Computed values

A (100) slab of hafnon (HfO4Si) was studied in r²SCAN (remark: on (100), with the saddle 0.77 eV below the gas), where its energy barrier for dissociative chemisorption of H2O(g) with the chosen functional equals 0.00 eV. Within r²SCAN+rVV10, the Ga2MoO6 (110) surface in P4_2/mnm (remark: on (110), with the saddle 1.31 eV below the gas) is found to have an energy barrier for dissociative chemisorption of H2O(g) with the chosen functional of 0.00 eV. the GaLuO4Zn (100) surface in C2/m was studied in r²SCAN (remark: on (100), with the saddle 0.14 eV below the gas), where its energy barrier for dissociative chemisorption of H2O(g) with the chosen functional equals 0.00 eV.